r2SCAN+rVV10 run on KYTe2 (R-3m) finished: volume = 35.0 Å³ per atom